According to LDA, ordered CaRhFeAs0.5P1.5 [C2, #5] (remark: doubtful: it includes the strain energy of another functional's geometry) has a formation energy per atom of -0.93 eV/atom.